According to r2SCAN+rVV10, the reaction Ge-O-H* + SiH3(NiPr2) → Ge-O-SiH3* + HNiPr2 (next cycle's ligand exchange; following O-H* + GeCl4 → O-GeCl3* + HCl and then O-GeCl3* + H2O → O-GeCl2(OH)* + HCl and then O-GeCl2(OH)* + H2O → O-GeCl(OH)2* + HCl and then O-GeCl(OH)2* + H2O → O-Ge(OH)3* + HCl; the grafted Ge is bonded to one O of the surface) on α-cristobalite SiO2(101) surface with 4.9 single silanol groups/nm² (cell area 1.63 nm²) has a post-reaction bond distance R(Si-O) of the newly formed bond of 1.65 Å and a post-reaction bond distance R(H-O) of the newly formed bond of 0.97 Å.